First-principles data

[HSE06-D3(BJ) on r²SCAN+rVV10 geometries] free-standing monolayer h-BN with a six-atom hole (one ring) whose 6 rim atoms each carry one H, in a periodic sheet of 72 atoms: calculated gap between the filled and empty levels at Γ = 5.62 eV